DFT results

## the gas-phase dissociative ionization e⁻ + ReOF4 → ReOF3 + F⁺ + 2 e⁻
B2GP-PLYP-D3(BJ)//ωB97X-D3(BJ) results
remark: not checked against measurements
thermochemical threshold energy at 0 K: 22.12 eV

## an O vacancy near the interface of monoclinic HfO2(001) on amorphous SiO2, 0.8 Å into the monoclinic HfO2 from interface 2, total charge +1, reaction: H in the O vacancy → the vacancy + H on a nearby anion
HISS results
remark: one path at one site in one model; not checked against measurements
forward barrier: 2.55 eV
reverse barrier: 0.54 eV
reaction energy (final less initial state): 2.01 eV